Calculated properties

CH2CH2OH* on PhEt-covered Mo(110) (1.7 PhEt nm⁻²), 1.75 nm² cell, PhEt: ethylbenzene
functional: r2SCAN+rVV10//rev-vdW-DF2
remark: the same calculation in rev-vdW-DF2 missed its lab check on clean surfaces; the search may have missed a lower arrangement of the layer; the clean surface was searched harder than the layer; the clean surface's cell may differ in width
change in adsorption energy from the clean surface (positive if weaker): 0.33 eV

adsorbed CH2OH on Ru(0001) (cyclopentadienyl precoverage 1.9 nm⁻²), 1.59 nm² cell
functional: r2SCAN+rVV10//rev-vdW-DF2
remark: the same calculation in rev-vdW-DF2 missed its lab check on clean surfaces; the clean surface's cell may differ in width
change in adsorption energy from the clean surface (positive if weaker): 0.19 eV

adsorbed CH3 on Rh(111) (cyclopentadienyl precoverage 1.9 nm⁻²), 1.57 nm² cell
functional: r2SCAN+rVV10//rev-vdW-DF2
remark: the same calculation in rev-vdW-DF2 missed its lab check on clean surfaces; the slab's lower magnetic state isn't used; the clean surface's cell may differ in width
change in adsorption energy from the clean surface (positive if weaker): 0.20 eV

BH3 adsorbed on Ir(111) precovered with 1.9 hfac per nm², 1.61 nm² cell, hfac: hexafluoroacetylacetonate
functional: rev-vdW-DF2
remark: this method missed its lab check on clean surfaces; the clean surface's cell may differ in width
change in adsorption energy from the clean surface (positive if weaker): 0.07 eV